DFT results

amorphous InGaZnO4 with a low mass density of 4.75 g cm⁻³, Ga atom (neighbours O at 1.82, 1.86, 1.87 and 1.89 Å; nearest metal In at 2.96 Å; 2.83 Å from the defect) at interstitial H (charge +1; as a hydroxyl; nearest metals In at 2.6 Å, In at 2.6 Å, Ga at 2.8 Å, Zn at 3.4 Å and In at 3.5 Å)
functional: LAK ΔSCF on r2SCAN geometries
remark: not checked against measurements; a learned potential made the glass; without the cell's charged background, about 0.2 eV higher per unit of positive charge
core-level Ga 2p binding-energy shift (relative to its element's mean in the defect-free film): 0.20 eV